Computed values

1. a-HfO$_{2}$ with an OH site density of 6.7 sites/nm², reaction O-H* + HfCp(NMe2)3 → O-Hf(C5H5)(NMe2)2* + HNMe2 (HfCp(NMe2)3 = (cyclopentadienyl)tris(dimethylamido)hafnium) at a full inhibitor layer of butyl(dimethylamino)dimethylsilane (bound by SiMe2(nBu)(NMe2) + H* → SiC6H15* + C2H7N; 2.5 per nm²), supercell area 1.19 nm², p$_{gas}$ = 10 Pa: transition-state theory on ωB97M-V//r2SCAN+rVV10 (remark: not checked against measurements; from a constrained structure, not a true saddle; one patch of a glass that a learned potential made; the final products' energy is unknown; with estimated vibrations) log10 of the net rate per site in s⁻¹ at 150 °C, ignoring competing reactions -72.4, log10 of the net rate per site in s⁻¹ at 250 °C, ignoring competing reactions -60.0, log10 of the net rate per site in s⁻¹ at 350 °C, ignoring competing reactions -51.5